BaPbHf2O6 (Cm) was studied in HSE06, where its heat of formation equals -2.93 eV atom⁻¹. CdSnSe (P3m1) was studied in LDA (remark: without LO-TO splitting), where its maximum zone-center phonon frequency (no LO-TO splitting) equals 143 cm-1. Ta4MoC4 (I4/m) was studied in PET-MAD-S 1.6 (machine-learned potential), where its average volume per atom equals 11.9 Å³ per atom. InAlPAs (P3m1) (-1.5% uniaxial strain along [1-100]) was studied in GFN1-xTB (tight binding), where its strain energy equals 0.699 meV atom⁻¹ and its σ (uniaxial, tension positive) equals -0.677 GPa.